## Ga-site Al near the a-Al2O3/a-InGaZnO4 interface, a-InGaZnO4 side, 6.3 Å from interface 1, site with 4 O nearest neighbors
TASK results
remark: one site in one model; shallow levels aren't counted
stable charge across the gap of amorphous InGaZnO4: 0.00 e

## oxygen vacancy with 2 incorporated fluorine atoms near the interface of amorphous SiO2 on amorphous InGaZnO4, at a depth of 6.3 Å in amorphous InGaZnO4 from interface 2
HSE06 results
remark: one site in one model; shallow levels aren't counted; its depth differs with its charge
stable charge across the gap of amorphous InGaZnO4: 0.00 e